First-principles data

PtSrZn (P-6m2) by r2SCAN → ΔHf -0.76 eV/atom
BeMg3S3Se (R3m) by PBEsol → ΔHf -1.19 eV/atom
SbAsO4 (I41/a) by WC → ΔHf -1.10 eV/atom
CaLuSe2 (R-3m) by r2SCAN → ΔHf -2.05 eV/atom
Mg2Rh4SiZn (P4/mmm) by vdW-DF3-opt2 (remark: doubtful: it includes the strain energy of another functional's geometry) → ΔHf -0.64 eV/atom
CsBeAs (P4/nmm) by r2SCAN+rVV10 → ΔHf -0.45 eV/atom
CdPbSTe (P3m1) by PBEsol+D3(BJ) → ΔHf -0.27 eV/atom
CaPdPtSc2 (Cmcm) by r2SCAN → ΔHf -0.88 eV/atom